Cs3CuHf2Te10 (P-1) was studied in r2SCAN+rVV10, where its electron m* at 9° relative to [1−1−1] equals 0.90 m_0, its electron m* at 13° relative to [11−1] equals 5.3 m_0 and its electron m* at 11° relative to [101] equals 6.7 m_0.
Within r²SCAN, RbLiZn2O3 (P42/mnm) is found to have an electron mass m* in the basal (ab) plane of 0.35 m_0 and a conduction-band effective mass along c of 0.34 m_0.
Rb2Na2CmO4 (C2/m) was studied in r²SCAN, where its effective electron mass at 21° to the ab-plane normal equals 2.4 m_0, its effective electron mass m*e (∥ [10−1]) equals 13 m_0 and its me* along b equals 25 m_0.
CaY4S7 (Cm) was studied in r²SCAN, where its me* along b equals 0.36 m_0, its electron effective mass in a direction tilted 2 degrees from the a axis equals 0.77 m_0 and its effective electron mass at 2° to the ab-plane normal equals 1.9 m_0.
Within r2SCAN+rVV10, C14H10CdN12S2 (C2/c) is found to have a me* along b of 3.2 m_0 and a conduction-band effective mass along c of 9.0 m_0.
Pm2P3N7 (C2/c) was studied in r²SCAN, where its me* along b equals 0.70 m_0, its electron m* at 5° relative to [10−1] equals 1.2 m_0 and its electron m* at 5° relative to [101] equals 2.3 m_0.
Within r2SCAN+U, MnTcO4Cl (C2/m) is found to have an effective mass of electrons at an angle of 2° to the normal of the (100) plane of 6.1 m_0, a me* along b of 8.5 m_0 and an effective mass of electrons at an angle of 2° to the crystallographic c axis of 15 m_0.
Zn3I2Cl4 (P-4m2) was studied in r2SCAN+rVV10, where its electron mass m* in the basal (ab) plane equals 0.36 m_0 and its conduction-band effective mass along c equals 0.49 m_0.